We ran HSE06 on r2SCAN geometries on an O atom (bonded to 1 In, 1 Ga and 1 Zn; 2.42 Å from the defect) at interstitial H (charge -1; as a hydroxyl; nearest metals Zn at 2.6 Å, Zn at 2.7 Å, In at 2.7 Å, In at 2.9 Å and Zn at 3.4 Å) in amorphous InGaZnO4 (a-InGaZnO4) (remark: such values missed their lab check; a learned potential made the glass; it may ionize in a larger cell; metals trap two of the electrons, and in HSE06 such forms are almost never as stable as charge +1; the sign means little, as η is near 1) and found that its NQCC C_Q for ¹⁷O is 4.10 MHz.

When an O atom (bonded to 2 In, 1 Ga and 1 Zn; 3.89 Å from the defect) at an O vacancy (charge 0; the missing O was bonded to 2 In and 2 Zn; nearest metals In at 2.0 Å, In at 2.2 Å, Zn at 2.6 Å, Zn at 3.1 Å and In at 3.7 Å) in a-In–Ga–Zn–O with cation ratio In:Ga:Zn = 2:1:2 is calculated with LAK on r2SCAN geometries (remark: such values missed their lab check; a learned potential made the glass; it may ionize in a larger cell), the NQCC C_Q for ¹⁷O is 1.03 MHz.

We ran LAK on r2SCAN geometries on an O atom (bonded to 2 In and 2 Zn; 3.01 Å from the defect) at an O vacancy holding two H (charge 0; as two H on metals; the missing O was bonded to 3 In; nearest metals In at 2.0 Å, In at 2.3 Å, In at 2.8 Å, Zn at 3.5 Å and Zn at 3.6 Å) in indium zinc oxide (amorphous, 1 In per 5 Zn) (remark: such values missed their lab check; a learned potential made the glass) and found that its NQCC C_Q for ¹⁷O is 1.06 MHz.

We ran DFT-r2SCAN on an O atom (bonded to 2 In and 1 Zn; 3.30 Å from the defect) at interstitial H (charge +1; as a hydroxyl; nearest metals Ga at 2.5 Å, In at 2.5 Å, In at 2.6 Å, Ga at 2.7 Å and In at 2.8 Å) in a-In–Ga–Zn–O with cation ratio In:Ga:Zn = 4:2:3 (remark: such values missed their lab check; a learned potential made the glass) and found that its NQCC C_Q for ¹⁷O is 3.61 MHz and its electric field gradient asymmetry parameter is 0.68.

We ran LAK on r2SCAN geometries on an O atom (bonded to 1 In, 1 Ga and 2 Zn; 3.08 Å from the defect) at an O vacancy (charge +2; the missing O was bonded to 3 In and 1 Ga; nearest metals Ga at 2.1 Å, In at 2.5 Å, In at 2.5 Å, In at 2.7 Å and In at 3.3 Å) in a-In–Ga–Zn–O with cation ratio In:Ga:Zn = 3:1:1 (remark: such values missed their lab check; a learned potential made the glass; the sign means little, as η is near 1) and found that its NQCC C_Q for ¹⁷O is -2.05 MHz.

We ran HSE06 on r2SCAN geometries on an O atom (bonded to 3 In; 3.91 Å from the defect) at interstitial H (charge -1; as H on metal; nearest metals In at 1.8 Å, In at 1.9 Å, In at 3.2 Å, In at 3.3 Å and In at 3.4 Å) in amorphous In2O3 (a-In2O3) (remark: such values missed their lab check; a learned potential made the glass; usually not the lowest form at this charge; includes a lasting rearrangement of the glass) and found that its NQCC C_Q for ¹⁷O is 4.13 MHz.

When an O atom (bonded to 1 In and 2 Ga; 3.66 Å from the defect) at interstitial H (charge +1; as a hydroxyl; nearest metals Ga at 2.3 Å, Ga at 2.6 Å, Ga at 2.6 Å, Ga at 2.7 Å and Ga at 2.9 Å) in indium gallium oxide (amorphous, 1 In per 5 Ga) is calculated with DFT-r2SCAN (remark: such values missed their lab check; a learned potential made the glass), the NQCC C_Q for ¹⁷O is 6.52 MHz and the electric field gradient asymmetry parameter is 0.12.

When an O atom (bonded to 2 Ga and 1 Zn; 3.80 Å from the defect) at an O vacancy (charge +2; the missing O was bonded to 1 Ga and 2 Zn; nearest metals Zn at 2.4 Å, Zn at 2.6 Å, Ga at 2.8 Å, Ga at 3.4 Å and Ga at 3.4 Å) in amorphous In-Ga-Zn oxide (In:Ga:Zn = 1:3:2) is calculated with LAK on r2SCAN geometries (remark: such values missed their lab check; a learned potential made the glass), the NQCC C_Q for ¹⁷O is 3.58 MHz.

We ran HSE06 on r2SCAN geometries on an O atom (bonded to 4 Ga; 2.64 Å from the defect) at an O vacancy holding one H (charge +1; as H on metal; the missing O was bonded to 3 Ga; nearest metals Ga at 1.9 Å, Ga at 2.2 Å, Ga at 2.3 Å, Ga at 3.3 Å and Ga at 3.7 Å) in amorphous Ga2O3 (a-Ga2O3) (remark: such values missed their lab check; a learned potential made the glass) and found that its NQCC C_Q for ¹⁷O is -3.35 MHz.

We ran DFT-r2SCAN on an O atom (bonded to 2 In and 1 Zn; to 2 In, 1 Ga and 1 Zn without the defect; 3.92 Å from the defect) at interstitial H (charge -1; as a hydroxyl; nearest metals Ga at 2.3 Å, Zn at 2.4 Å, Zn at 2.5 Å, Zn at 2.5 Å and In at 3.1 Å) in a-In–Ga–Zn–O with cation ratio In:Ga:Zn = 1:1:2 (remark: such values missed their lab check; a learned potential made the glass; it may ionize in a larger cell; metals trap two of the electrons, and in HSE06 such forms are almost never as stable as charge +1) and found that its NQCC C_Q for ¹⁷O is 4.48 MHz and its electric field gradient asymmetry parameter is 0.45.

When an O atom (bonded to 2 In and 1 Ga; 2.80 Å from the defect) at interstitial H (charge -1; as a hydroxyl; nearest metals Ga at 2.3 Å, In at 2.7 Å, Ga at 2.9 Å, In at 2.9 Å and Ga at 2.9 Å) in amorphous In-Ga-Zn oxide (In:Ga:Zn = 2:2:1) is calculated with LAK on r2SCAN geometries (remark: such values missed their lab check; a learned potential made the glass; metals trap two of the electrons, and in HSE06 such forms are almost never as stable as charge +1), the NQCC C_Q for ¹⁷O is 4.85 MHz.

When an O atom (bonded to 3 In and 1 Ga at 1.97 to 2.35 Å) in a-In–Ga–Zn–O with cation ratio In:Ga:Zn = 4:1:1 (quenched sample no. 4, free of defects) is calculated with r2SCAN with semicore states (remark: such values missed their lab check; a learned potential made the glass), the NQCC C_Q for ¹⁷O is 2.27 MHz.

When an O atom (bonded to 2 Ga and 1 Zn; 2.92 Å from the defect) at an O vacancy holding two H (charge +2; as one H on metal and a hydroxyl; the missing O was bonded to 1 Ga and 3 Zn; nearest metals Zn at 1.8 Å, Zn at 1.9 Å, Zn at 2.1 Å, Ga at 2.4 Å and In at 3.4 Å) in a-In–Ga–Zn–O with cation ratio In:Ga:Zn = 1:2:1 is calculated with HSE06 on r2SCAN geometries (remark: such values missed their lab check; a learned potential made the glass), the NQCC C_Q for ¹⁷O is 5.11 MHz.

When an O atom (bonded to 1 In and 3 Zn; 3.60 Å from the defect) at interstitial H (charge +1; as a hydroxyl; nearest metals Zn at 2.5 Å, Zn at 2.6 Å, In at 2.6 Å, In at 2.6 Å and In at 2.8 Å) in a-In–Ga–Zn–O with cation ratio In:Ga:Zn = 5:1:6 is calculated with LAK on r2SCAN geometries (remark: such values missed their lab check; a learned potential made the glass), the NQCC C_Q for ¹⁷O is -2.63 MHz.

We ran DFT-r2SCAN on an O atom (bonded to 1 In and 3 Zn; 2.92 Å from the defect) at an O vacancy holding two H (charge 0; as two H on metals; the missing O was bonded to 3 In and 1 Zn; nearest metals In at 2.1 Å, Zn at 2.1 Å, In at 2.2 Å, In at 2.6 Å and Zn at 2.9 Å) in indium zinc oxide (amorphous, 1 In per 3 Zn) (remark: such values missed their lab check; a learned potential made the glass) and found that its NQCC C_Q for ¹⁷O is 2.50 MHz and its electric field gradient asymmetry parameter is 0.81.

When an O atom (bonded to 1 In, 1 Ga and 1 Zn; 3.12 Å from the defect) at an O vacancy holding one H (charge +1; as H on metal; the missing O was bonded to 2 In and 2 Zn; nearest metals Zn at 1.8 Å, Zn at 2.0 Å, In at 2.3 Å, In at 2.6 Å and Ga at 3.4 Å) in a-In–Ga–Zn–O with cation ratio In:Ga:Zn = 2:1:1 is calculated with LAK on r2SCAN geometries (remark: such values missed their lab check; a learned potential made the glass), the NQCC C_Q for ¹⁷O is 3.30 MHz.

We ran LAK on r2SCAN geometries on an O atom (bonded to 3 In and 1 Zn; 3.23 Å from the defect) at interstitial H (charge -1; as H on metal; nearest metals Zn at 1.7 Å, In at 1.9 Å, In at 2.8 Å, Zn at 3.0 Å and Zn at 3.2 Å) in a-In–Ga–Zn–O with cation ratio In:Ga:Zn = 3:1:2 (remark: such values missed their lab check; a learned potential made the glass; usually not the lowest form at this charge; includes a lasting rearrangement of the glass) and found that its NQCC C_Q for ¹⁷O is 1.25 MHz.